DFT results

1. amorphous InGaZnO4 of low density (4.75 g/cm³), In atom (bonded to 6 O at 2.03 to 2.28 Å), defect-free, quenched sample 7: r2SCAN with semicore states (remark: such values missed their lab check, which had only other elements; a learned potential made the glass) C_Q (e²qQ/h) of ¹¹⁵In -181 MHz
2. amorphous In-Ga-Zn oxide (In:Ga:Zn = 3:1:2), O atom (bonded to 3 In at 2.08 to 2.18 Å), defect-free, quenched sample 2: HSE06 on r2SCAN geometries (remark: such values missed their lab check; a learned potential made the glass) ¹⁷O quadrupole coupling C_Q (eQV_zz/h) 5.33 MHz
3. reaction RuO(dmpd)* → RuO* + dmpd* on Ru(10-11), dmpd: 2,4-dimethylpentadienyl: RPBE//rev-vdW-DF2 (remark: this method puts whole depositions too far uphill) reaction energy with each species adsorbed separately -0.04 eV
4. SiMe3(NHSiMe3) adsorbed on W(110), with half a layer of O in threefold hollows (2×1), coverage 0.88 per nm², intact: vdW-DF2 (remark: not checked against measurements) E_slab+ads − E_slab − E_ads,free -0.69 eV
5. buckled-dimer Si0.5Ge0.5(100)p(2×2) surface without adsorbates, I atom (bonded to Si of the surface) of reacted SiH2I2 (split into H2ISi (on Ge and Si) and I (on Si)), areal coverage of 0.82 per square nanometer: PBEsol ΔSCF on r2SCAN+rVV10 geometries (remark: not checked against measurements; one random arrangement of the alloy; other products may be lower) I 3d5/2 BE shift (reference: I attached to Si in SiH2I2 vapor) -2.16 eV
6. electron-attachment-induced fragmentation of vapor-phase BOI into BO⁻ and neutral I: r2SCAN-D4//ωB97X-D3(BJ) (remark: not checked against measurements) minimum energy thermochemically required for the reaction at 0 K 1.23 eV
7. indium zinc oxide (amorphous, 1 In per 1 Zn), Zn atom (with a share of the trapped electrons; neighbours O at 2.02, 2.02 and 2.05 Å; nearest metal In at 2.71 Å; 1.7 Å from the defect) at an O vacancy (charge 0; the missing O was bonded to 2 In and 3 Zn; nearest metals Zn at 1.7 Å, In at 2.0 Å, Zn at 2.2 Å, Zn at 2.6 Å and In at 2.6 Å): LAK ΔSCF on r2SCAN geometries (remark: not checked against measurements; a learned potential made the glass) zinc 2p core-level binding energy minus its mean value in the film without defects 0.08 eV
8. Ti2CN (I41/amd), Si migration by the vacancy mechanism, an ordered alloy, on Ti's site, paired with a vacancy of Ti: r²SCAN (remark: this method missed its lab check) activation energy for diffusion with a frozen-in vacancy concentration 3.64 eV